{"compound": "dehydroxylated pyrophyllite (Al2Si4O11)", "space_group": "P-1", "system": "B on Si's site, site 2i at 0.23 0.51 0.7", "method": "HSE06 hybrid DFT", "remark": "further charges may be stable", "ε(0/1-) − E_v [eV]": 0.93, "E_c − ε(0/1-) [eV]": 5.18}
{"compound": "SrTiVO5", "space_group": "C2/c, No. 15", "method": "r2SCAN meta-GGA", "shortest V–O distance [Å]": 1.77, "shortest Ti–O distance [Å]": 1.88, "shortest Sr–O distance [Å]": 2.47}